First-principles data

GePbC2 (space group P-4m2) | PET-MAD-S 1.6+D3(BJ) (machine-learned potential) | compression modulus: 131 GPa
hafnon (HfSiO4), under an applied pressure of 12 GPa | PET-OMAD-S (machine-learned potential) | compression modulus: 281 GPa